DFT results

Y$_{2}$Ir$_{5}$B$_{2}$ (space group R-3m, No. 166), neutral yttrium vacancy (VY); r2SCAN meta-GGA; ΔM$_{tot}$ per vacancy 0.00 μ_B
TlCd$_{2}$O$_{2}$(BO$_{3}$) (space group Pbam, No. 55); r2SCAN meta-GGA; G-modulus 37 GPa; tensile modulus 102 GPa
CaPdO$_{2}$ (space group I4$_{1}$/amd, No. 141); r2SCANh; ΔH$_{f}$ -1.9 eV/atom
calcite-type GaBO$_{3}$; r2SCAN0; calculated direct gap E$_{g}$^dir 7.82 eV; density 5.09 g/cc; decomposition energy ΔE$_{d}$ (compound minus competing phases) -33 meV atom⁻¹
Pb$_{2}$Y$_{2}$O$_{7}$ (space group Fd-3m, No. 227); HSE06 hybrid DFT; net magnetic moment μ 0.0 μB per atom
AlAs (space group P4$_{2}$/mnm, No. 136); r2SCAN meta-GGA; ΔH$_{f}$ -0.6 eV/atom [observed: AlAs (F-43m): formation enthalpy -120 kJ/mol, or -0.6 eV/atom]
Co$_{4}$Ni$_{15}$Zn (space group P4/mmm, No. 123); r2SCAN meta-GGA; calculated band gap 0.0 eV
Ti$_{4}$Au$_{2}$SiC$_{2}$ (space group P6$_{3}$/mmc, No. 194); r2SCAN meta-GGA; decomposition energy ΔE$_{d}$ (compound minus competing phases) 38 meV atom⁻¹; density of states at the Fermi energy 0.41 per eV per atom
AgCr2F7 (space group Pnma); r2SCAN meta-GGA; ΔH$_{f}$ -2.7 eV/atom
MgOsB$_{2}$ (space group Pnma, No. 62), (011)-oriented surface; r2SCAN meta-GGA; work function Φ 3.4 eV
Nb$_{2}$In$_{4}$Al (space group P4/mbm, No. 127); r2SCAN meta-GGA; bulk modulus B$_{0}$ 104 GPa
NiPt$_{6}$Al (space group P4/mmm, No. 123), (111)-oriented surface; r2SCAN meta-GGA; γ$_{surf}$ 1.9 J m-2
Pt3Al (space group I4/mcm); r2SCAN meta-GGA; net magnetic moment μ 0.0 μB per atom
CaMg$_{2}$Pt (space group Pnma, No. 62), (010)-oriented surface; r2SCAN meta-GGA; work function Φ 3.3 eV
Mg4ZnSe5 (space group I-4); r2SCAN+rVV10; ΔH$_{f}$ -1.3 eV/atom
reidite (ZrSiO4) (space group I41/a); a fit to the RPA's screening (on r2SCAN's bands); inverse screening radius 1.51 Å⁻¹